Within DFT (r2SCAN), Zr2Zn3Al (Fmmm) is found to have an aluminum electric field gradient (V_zz) of 2.24 ×10²¹ V/m², an aluminum electric field gradient (EFG) asymmetry parameter of 0.01, a magnitude of the Al quadrupole coupling constant of 7.94 MHz and a highest-frequency Al NQR line of 2.38 MHz.
monoclinic Rb3TbY2S6 (C2/m, No. 12) was studied in r2SCAN+rVV10, where its yttrium electric field gradient (V_zz) equals 2.13 ×10²¹ V/m² and its yttrium electric field gradient (EFG) asymmetry parameter equals 0.00.
Within DFT (r2SCAN), cubic La7Bi (Fm-3m, No. 225) is found to have a reflectivity (450 nm) of 60 %, a reflectivity (550 nm) of 70 %, a reflectivity (633 nm) of 69 % and a reflectivity (650 nm) of 69 %.
monoclinic CsK2Mn(PO4)2 (C2/m, No. 12) was studied in r2SCAN+U, where its magnitude of the K quadrupole coupling constant equals 0.488 MHz, its highest-frequency K NQR line equals 0.252 MHz, its manganese electric field gradient (V_zz) equals -2.08 ×10²¹ V/m², its manganese electric field gradient (EFG) asymmetry parameter equals 0.82, its magnitude of the Mn quadrupole coupling constant equals 16.6 MHz and its highest-frequency Mn NQR line equals 4.52 MHz.
Within DFT (r2SCAN), orthorhombic In7Sn5 (Pmm2, No. 25) is found to have a 5p-projected electron count per Sn site in the occupied bands of 2.3 and a normalized first moment of the occupied Sn 5p projected density of states about E_F of -3.20 eV.
monoclinic AgCd2GaSe2S2 (Pm, No. 6) was studied in r2SCAN+rVV10, where its fraction of incident sunlight absorbed by an opaque specimen equals 78 %, its daylight transmission at 10 nm thickness equals 74 %, its energy width ΔE of the hyperbolic window equals 0.00 eV and its average imaginary part of the interband relative permittivity (800–2500 nm) equals 1.4.
monoclinic La2Pd2Cu (C2/m, No. 12) was studied in DFT (r2SCAN), where its 5d-projected electron count per La site in the occupied bands equals 2.1, its normalized first moment of the occupied La 5d projected density of states about E_F equals -2.24 eV, its 4f-projected electron count per La site in the occupied bands equals 0.2, its normalized first moment of the occupied La 4f projected density of states about E_F equals -2.21 eV, its 4d-projected electron count per Pd site in the occupied bands equals 9.3 and its normalized first moment of the occupied Pd 4d projected density of states about E_F equals -3.23 eV.
The 119Sn Mössbauer spectrum of La6Ir3Sn (P21/m) was studied in DFT (r2SCAN), where its Sn isomer shift relative to CaSnO3 or SnO2 equals 1.97 mm/s, its electric quadrupole splitting at the tin nucleus equals -0.32 mm/s, its tin electric field gradient (V_zz) equals 3.80 ×10²¹ V/m² and its tin electric field gradient (EFG) asymmetry parameter equals 0.38.
monoclinic Hf5S8 (C2/m, No. 12) was studied in DFT (r2SCAN), where its theoretical E_g (with SOC) equals 0.00 eV.
FrBeF3 (Pnma) was studied in hybrid DFT (HSE06), where its theoretical minimum direct band gap equals 8.30 eV, its theoretical E_g (with SOC) equals 7.96 eV and its theoretical E_g^dir (with SOC) equals 7.96 eV.
monoclinic La6CSe3S2 (C2/m, No. 12) was studied in r2SCAN+rVV10, where its reflectance dip wavelength equals 550 nm and its reflectivity at the dip wavelength equals 13 %.
Within DFT (r2SCAN), rhombohedral Li2Cd2SbP (R3m, No. 160) is found to have a mean atomic volume of 21.8 Å³ per atom.